First-principles data

formula & space group & theory & plasma frequency ω$_{p}$ [eV] & rms electron group velocity at E$_{F}$ [×10⁵ m/s] & interconnect figure of merit ρλ [×10⁻¹⁶ Ω m²] & minimum plasma frequency [eV] & Drude plasma energy (maximum over directions) [eV] & ρλ product along the best axis [×10⁻¹⁶ Ω m²] \\
\hline
NS$_{5}$Y$_{6}$ & C2/m, no. 12 & DFT-r2SCAN & 4.16 & 6.15 & 18.2 & 3.54 & 4.47 & 16.3 \\
Ga$_{3}$Hf$_{3}$Ti$_{2}$ & P6$_{3}$/mcm, no. 193 & DFT-r2SCAN & 2.13 & 2.39 & 28.4 & 1.87 & 2.56 & 21.6 \\
GeMnRu$_{2}$ & P4/mmm, no. 123 & DFT-r2SCAN & 3.67 & 4.25 & 16.3 & 3.46 & 4.06 & 13.0 \\
NbTe$_{2}$ & P6$_{3}$/mmc, no. 194 & r²SCAN+rVV10 & 1.49 & 2.77 & 64.8 & 0.97 & 1.69 & 51.5 \\